CaGd2O4 in Fd-3m by r2SCAN → mean on site force constant (Ca) 121 N/m, mean on site force constant (Gd) 235 N/m, mean on site force constant (O) 137 N/m
PbCuAsO4 in P-1, at 300 K by r2SCAN → median free path (heat carriers) 21 nm, median speed (heat carriers) 1.7 km/s, median lifetime (heat carriers) 12 ps
TiFeCoGa in F-43m, holes in the valence band by r²SCAN with spin–orbit coupling (remark: The undoped crystal's own electrons and holes change the coefficient by 10 μV/K or more up to 10¹⁹ per cm³ at 300 K, up to 10²⁰ at 600 K and up to 10²⁰ at 900 K, and the second set's often at heavier doping and lower temperature too. Those values hang on the gap, and on giving electrons and holes the same relaxation time. HSE06 gives these bands a gap of 1.01 eV) → highest power factor over relaxation time (300 K) 8.1 ×10¹⁰ W/(m K² s), highest power factor over relaxation time (600 K) 17 ×10¹⁰ W/(m K² s), highest power factor over relaxation time (900 K) 24 ×10¹⁰ W/(m K² s)
Ag2CdGeS4 in I-42m by r2SCAN → vibrational free energy (50 K) 32 meV/atom, vibrational free energy (100 K) 26 meV/atom, vibrational free energy (200 K) 3 meV/atom, vibrational free energy (298 K) -31 meV/atom, vibrational free energy (600 K) -176 meV/atom, vibrational free energy (1000 K) -427 meV/atom